Formula  Space group  Functional  Result
B2 VRu  Pm-3m  r2SCAN  volume magnetization μ_0M 0.35 T; DOS spin polarization at E_F 70 %
monoclinic B1 S5 Ta4  C2/m, No. 12  r2SCAN  interband contribution to ε_2 at 0.5 eV 8.9; interband contribution to ε_2 at 0.75 eV 3.6; interband contribution to ε_2 at 1 eV 2.5; interband contribution to ε_2 at 1.25 eV 3.4; interband contribution to ε_2 at 1.5 eV 7.7; interband contribution to ε_2 at 2 eV 14
triclinic C4H12F2Ga2N2O8P2  P-1, No. 2  r2SCAN+rVV10  electron band mass 0.72 m₀
tetragonal Al1 K2 O4 Sc1  I-4, No. 82  r2SCAN  electronic band gap at the r2SCAN level without SOC 4.53 eV
tetragonal Al1 Hf2 Pd1  P4/nmm, No. 129  r2SCAN  worst-axis ρ_0λ 31.7 ×10⁻¹⁶ Ω m²
rhombohedral Ag3 Ga3 Mg1  R-3, No. 148  r2SCAN  450 nm reflectance 69 %; 550 nm reflectance 63 %; 633 nm reflectance 58 %; 650 nm reflectance 57 %
orthorhombic Co2 La1 O6 Y1  Pmc2_1, No. 26  r2SCAN+U shifted to the HSE06 gap  index of refraction for a-polarized light (589 nm) 2.54; index of refraction for b-polarized light (589 nm) 2.55; refractive index n_c at 589 nm 2.56
rhombohedral In1 Li1 O6 Pb2  R3, No. 146  HSE06  calculated minimum direct band gap 1.68 eV; bandgap calculated with spin–orbit coupling (SOC) 1.64 eV; calculated minimum vertical band gap in the presence of SOC 1.67 eV